First-principles data

According to DFT (r2SCAN), the (103) surface of Sc4CSb2 (I4/mmm) (ending in half a plane of Sc over Sc and Sb) has a Δz of surface Sc (positive away from the slab center) of -0.14 Å.
According to DFT (r2SCAN), a (111) slab of orthorhombic La$_2$Cu$_3$Ga (Fmmm, No. 69) (top layer CuGa, then 2 La) has a Δz of surface Cu (positive away from the slab center) of -0.26 Å and a Δz of surface Ga (positive away from the slab center) of -0.04 Å.
At the r2SCAN+rVV10 level, a (01$\bar{1}$) slab of triclinic CdC$_{12}$N$_2$H$_{10}$Br$_2$ (P$\bar{1}$, No. 2) (top layer H, then Br) shows a Δz of surface H (positive away from the slab center) of 0.08 Å.
According to r2SCAN+rVV10, the (130) surface plane of CsDyZnSe3 (Cmcm, orthorhombic) (Zn-terminated, with Cs beneath) has a Δz of surface Zn (positive away from the slab center) of -0.48 Å.